Simulation summary

crystal	space group	theory	effective valence band density of states (300 K) [cm^-3]	energy separation to the next valence band of the same spin [eV]	depth of the opposite-spin valence-band top below the VBM [eV]
CrEr$_{3}$S$_{6}$	#58	DFT (r2SCAN)	1.5e+19	0.00	0.02